Calculated properties

rev-vdW-DF2 run on O₃* → O₂* + O* step on the (111) facet of Ir precovered with 1.9 hfac per nm², 1.61 nm² cell, hfac: hexafluoroacetylacetonate (remark: not checked against measurements; the layer rearranges into a higher form than its reference, and a lower one may exist; an adsorbed state may be short-lived; it may split as it lands) finished: reaction energy (each species adsorbed separately) = -2.04 eV
PBEsol (partly with r2SCAN force constants) + T-matrix and Boltzmann transport run on wurtzite GaN (P63mc), interstitial Cl, charge +1, no free-carrier scattering, 1e20 defects/cm³, averaged over directions (remark: the same calculation in r2SCAN missed its lab check on dopants that give free carriers; the defect's scattering is probably a little low) finished: reduction of the lattice thermal conductivity at 300 K = 68 %, added thermal resistivity at 300 K = 9.5 m K/kW
harmonic transition-state theory on optB88-vdW//rev-vdW-DF2 run on the reaction RuO4* → RuO3* + O* on Al-terminated RuAl(100) precovered with 16.7 H per nm², 1.07 nm² cell (remark: the same calculation in rev-vdW-DF2 missed its lab check on clean surfaces' barriers; the saddle has no imaginary mode on a rigid slab; the surface itself rearranges; the layer rearranges into a higher form than its reference, and a lower one may exist; may be too fast, as any rise to the separated fragments isn't counted) finished: log10 of the reaction probability per collision from the gas (300 °C, if the layer doesn't block it) = 0.0
r2SCAN on HSE06 geometries run on monoclinic Ga₂O₃, Si–Ti complex (Si_Ga–Ti_Ga), charge +1, spin 1/2, on the Ga site with 4 O at a mean 1.84 Å and the Ga site with 6 O at a mean 2.00 Å, about Cs symmetry, nucleus: O with 2 Ga at 1.85 Å and 1 Ti at 1.96 Å, 1.96 Å from the atom with the most spin (remark: in a test radical the isotropic part was over 25% off the all-electron value) finished: isotropic ¹⁷O hyperfine coupling a = 5.50 MHz, axial ¹⁷O hyperfine coupling b (A∥ = a + 2b) = 0.56 MHz
r2SCAN run on F at the coincidence interface of W(001) with TiN(001), substituting for W 1.2 Å from the interface plane, one solute atom per 0.80 nm², matched at 8:9 surface cells, rotated by 45°, TiN strained by -0.2% and -0.2% (remark: not checked against measurements; an idealized interface, with no sites tried inside the TiN; the solute relaxes over 1 Å off that site) finished: segregation energy from a substitutional site in bulk W (negative if bound) = -4.88 eV
r2SCAN+rVV10 run on amorphous SiO2 with 4.1 OH per nm², loss peak (mostly the O-H stretch of OH bonded to Si) in the infrared difference spectrum (after less before, reacting groups only, field normal to the surface, 20 cm-1 line width) of the step O-H* + SiMe3(NEt2) → O-SiMe2(NEt2)* + CH4, 1.5 nm² cell (remark: not checked against measurements; one small patch, and a learned potential made the glass; the product may have lower forms) finished: infrared intensity lost (per cell, as that of one line of the same height) = 60 km/mol
binary-encounter-Bethe (BEB) theory on G0W0 levels//ωB97X-D3(BJ) run on gaseous BF2I, name: difluoroiodoborane (remark: not checked against measurements) finished: electron energy at the peak of the ionization cross section = 76 eV
r2SCAN run on C on O's site near the interface of amorphous SiO2 on amorphous InGaZnO4, 4.0 Å into the amorphous InGaZnO4 from interface 1 (remark: one site in one model; one charge is only metastable; the glass itself may hold the carrier; includes a wider rearrangement of the stack; an unsure charge correction; the same calculation in HSE06 missed its lab check) finished: transition level above valence band of amorphous InGaZnO4 (+5/+4) = -0.18 eV
B3LYP-D4/C-PCM run on aqueous cleavage of the Si-O bond of Si(OSi(OH)3)2(OH)-OSi(OH)3 (a cluster model of SiO2) by H3PO4, associative pathway, 3 additional explicit waters, etchant concentration 1 mol/L (remark: this method missed its lab check) finished: Gibbs energy rise at 25 °C (between the two points that set ωB97M-V's barrier) = 48.0 kJ/mol
r2SCAN run on monoclinic HfO₂ (P2₁/c), F–Nb complex (F_O–Nb_Hf), most favourable atomic arrangement for each defect charge (remark: the pair may not be bound; not checked against measurements) finished: lowest principal value of the elastic dipole (positive if it expands the crystal) (charge +2, Fermi level at the valence band top) = -10.2 eV, middle principal value of the elastic dipole (positive if it expands the crystal) (charge +2, Fermi level at the valence band top) = 0.1 eV, highest principal value of the elastic dipole (positive if it expands the crystal) (charge +2, Fermi level at the valence band top) = 0.3 eV
LAK on r2SCAN geometries run on In-Ga-O in the amorphous phase (In:Ga at. ratio 3:1), O atom (bonded to 2 In and 1 Ga; 2.98 Å from the defect) at an O vacancy holding one H (charge +1; as H on metal; the missing O was bonded to 3 In and 1 Ga; nearest metals In at 2.1 Å, In at 2.1 Å, Ga at 2.4 Å, In at 2.6 Å and In at 3.6 Å) (remark: such values missed their lab check; a learned potential made the glass) finished: quadrupole coupling C_Q of ¹⁷O = 5.46 MHz
r2SCAN run on wurtzite AlN (P63mc), S on N's site next to a vacancy of Al, net spin 1 μB at charge -1 and 0 μB at charge -2 (remark: such energies were too low in their lab check) finished: vertical emission energy if radiative (electron capture at charge -1) = 2.19 eV, vertical photoionization energy (electron release from charge -2) = 3.49 eV, vertical emission energy if radiative (hole capture at charge -2) = 1.42 eV, vertical photoionization energy (hole release from charge -1) = 2.71 eV
r2SCAN+rVV10//rev-vdW-DF2 run on the reaction Al(CH3)3* → Al(CH3)2* + CH3* on Al-terminated γ-TiAl(110) precovered with 3.7 CH3CH(CH3)O per nm², 1.37 nm² cell (remark: this method puts whole depositions too far uphill; an adsorbed state may be short-lived; it may split as it lands; the layer rearranges into a higher form than its reference, and a lower one may exist; the search may have missed a lower arrangement of the layer; the slab's lower magnetic state isn't used) finished: reaction energy (each species adsorbed separately) = -1.10 eV
r2SCAN run on Ga-Zn-O in the amorphous phase (Ga:Zn at. ratio 1:2), O atom (bonded to 2 Ga and 1 Zn; to 2 Ga and 2 Zn without the defect; 3.07 Å from the defect) at an O vacancy (charge 0; the missing O was bonded to 4 Zn; nearest metals Zn at 1.4 Å, Zn at 1.4 Å, Zn at 1.7 Å, Zn at 3.1 Å and Zn at 3.4 Å) (remark: such values missed their lab check; a learned potential made the glass) finished: quadrupole coupling C_Q of ¹⁷O = 3.81 MHz, field-gradient asymmetry η = 0.52
rev-vdW-DF2//r2SCAN+rVV10 run on β-ZrF₄(100) slab with one ZrF₄ unit added, ligand transfer F* + AlCl(CH3)2 → Cl* + AlF(CH3)2, which hands Cl to the added Zr atom (originally bonded to 6 F), 1.54 nm² slab cell (remark: r2SCAN+rVV10 missed its lab check on barriers; a higher saddle may lie on the way; a lower path may exist; the saddle may be that of another motion) finished: activation barrier (from the adsorbed state) = 0.36 eV, transition-state energy (relative to the separated reactants) = -1.00 eV, reverse barrier (from the adsorbed products) = 0.46 eV, overall barrier (largest rise from any state to a later one, desorption included) = 1.59 eV
PBE0-D3(BJ) on r2SCAN+rVV10 geometries run on amorphous Zn2SiO4, reaction Zn-O + H2 → Zn-H + H-O of one molecule with one Zn-O bond, at one 2.01 Å bond picked for a low product, with the attacked Zn bonded to 5 O, and the leaving O to 1 Si and 2 Zn at angles of 95° and 140° to the bond (remark: not checked against measurements; a learned potential made the glass; the search is unsure in glasses with a metal) finished: energy of the molecule beside the bond before it reacts (relative to the free gas and the empty glass) = -0.13 eV
r2SCAN+rVV10 run on Si(111) with a single hydrogen atom chemisorbed on each first-layer silicon atom, etch step (*Si)SiI3 + I2(g) → *SiI + SiI4(g) (I2 breaking the last Si-Si back bond; once the site has reacted with 2 HI), A_cell = 1.15 nm² (remark: other bonds change too; the etchant has already bound at the start; the saddle may be that of another motion) finished: zero-point correction to the activation barrier (from an intermediate) = -0.03 eV, zero-point correction to the transition-state energy (relative to the separated reactants) = -0.02 eV
r2SCAN run on Zr at the (20-21)[1-210] symmetric tilt grain boundary in hcp Ru, substituting for Ru 1.2 Å from the boundary plane, one solute atom per 0.72 nm² (remark: this method missed its lab check) finished: segregation energy from a substitutional site in bulk Ru (negative if bound) = -0.06 eV
r2SCAN with HSE06 band edges + a polaron self-interaction correction run on HfO₄Zr (P2₁), substitutional Sc on the Zr site (Sc_Zr), ordered alloy (remark: a charge may not be stable; this method missed its lab check on levels) finished: zero phonon line (electron capture at charge 0) = 4.83 eV, relaxation energy (electron capture at charge 0) = 1.08 eV, mean phonon energy (electron capture at charge 0) = 53 meV, lower bound on the Huang Rhys factor (electron capture at charge 0) = 20.3, classical barrier to nonradiative capture (electron capture at charge 0) = 3.23 eV, emission width at 300 K (electron capture at charge 0) = 0.64 eV
r2SCAN on r2SCAN+rVV10 geometries run on NH-terminated TiN(111) (1 ML of NH on the sites of the next N layer), adsorbed product of the step N-H* + TiI4 → N-TiI3* + HI, adsorption density 1.08 nm⁻² (remark: an idealized termination; the product may have lower forms) finished: work function with the adsorbate = 5.66 eV
r2SCAN run on single interstitial Pd atom in a-Ni₅₀Zr₅₀, geometry-optimized from the largest cavities, site average (remark: a learned potential made the glass) finished: Bader charge of Pd (at the easiest hop's saddle) = -1.30 e, Bader volume of Pd (at the easiest hop's saddle) = 21.7 Å³, magnetic moment of Pd (at the easiest hop's saddle) = 0 μB, distance from Pd to its nearest atom (at the easiest hop's saddle) = 2.52 Å
ωB97M-V/SMD//B3LYP-D4 run on aluminum silicate model compound Si(OH)₃-OAl(OH)₂(H₂O) undergoing Si–O cleavage by H₃PO₄ in aqueous medium, associative pathway, 3 additional explicit waters, etchant concentration 1 mol/L (remark: this method missed its lab check; includes the metal's uptake of water; the metal may hold too few waters; forms with a further bridge, which can be much lower, were left out) finished: Gibbs energy of the reactant complex relative to the separated reactants (25 °C) = -23.6 kJ/mol, Gibbs energy of the first transition state relative to the separated reactants (Si-O forms and H transfer, 25 °C) = 23.5 kJ/mol, Gibbs energy of the intermediate relative to the separated reactants (adduct, 25 °C) = 14.0 kJ/mol, Gibbs energy of the second transition state relative to the separated reactants (Si-O breaks, 25 °C) = 38.4 kJ/mol
RPBE run on Cu substituting for Si at the coincidence interface of tetragonal MoSi2(110) with O-terminated α-quartz SiO2(0001), one solute atom per 1.59 nm², matched at 9:7 surface cells, rotated by 19°, SiO2 strained by 4.4% and 4% (remark: the same calculation in r2SCAN missed its lab check; an idealized interface, with no sites tried inside the SiO2; the partner has distorted; the fracture surfaces are metastable; the conductor would break within itself first; the bare oxygen-rich face may have a lower form) finished: Rice-Wang change in the work of separation per solute atom (negative if embrittling) (solute on the MoSi2 fracture surface) = -0.94 eV
ωB97M-V/SMD//B3LYP-D4 run on aqueous peracetic acid–HF oxidation of the Si–Si bond of SiH(SiH₃)(OH)–SiH₃ as a molecular model of silicon, 3 extra explicit H2O, preassociated etchant at 1 mol/L, multistep oxidation (remark: this method missed its lab check; the change with temperature is unreliable) finished: Gibbs energy barrier at 80 °C (largest rise from the reactants or any minimum reached first) = 93.5 kJ/mol, log10 of the Eyring rate per bond in s⁻¹ (80 °C, 1 mol/L of preassociated etchant) = -1.0